First-principles data

r²SCAN predicts that an In atom (bonded to 5 O; 3.06 Å from the defect) at interstitial H (charge +1; as a hydroxyl; nearest metals Ga at 2.3 Å, Zn at 2.4 Å, Zn at 2.5 Å, Zn at 2.6 Å and In at 3.1 Å) in amorphous phase of In-Ga-Zn-O with 1:1:2 cation stoichiometry (remark: not checked against measurements; a learned potential made the glass; without the cell's charged background, about 0.2 eV higher per unit of positive charge; with the core hole its sign may differ) has an initial-state In 1s binding-energy shift (relative to its element's mean in the defect-free film) of 0.21 eV and an initial-state In 1s binding-energy shift (relative to the same atom without the defect) of 0.09 eV.
B2GP-PLYP-D3(BJ)//ωB97X-D3(BJ) predicts that the reaction Hf(SH)(g) + e⁻ → Hf⁺(g) + SH⁻(g) + e⁻ (remark: not checked against measurements; spin-contaminated; an atom's spin-orbit lowering may be too small; the neutral has a lower form) has a thermochemical threshold energy at 0 K of 8.11 eV.
rev-vdW-DF2//r2SCAN+rVV10 gives the reaction La(hfac)* + 2 Cl* → La vacancy + LaCl2(hfac)(g) at a top La atom (originally bonded to 8 Cl) on (10-10) surface of LaCl3 (lateral cell area of 1.96 nm²) (remark: not checked against measurements) a desorption energy of the etch product of 4.08 eV.
r²SCAN predicts that trigonal SiO2 (silica) in P3_121, no. 152 (alpha-quartz lattice, isotropic in-plane tensile strain on (11-20), stress-free in the perpendicular direction) (remark: past the first instability in r2SCAN) has a distance between the Si-O neighbours that the load stretches most (at 26% biaxial strain) of 1.819 Å and a distance between the Si-O neighbours that the load stretches most (at 26.5% biaxial strain) of 1.866 Å.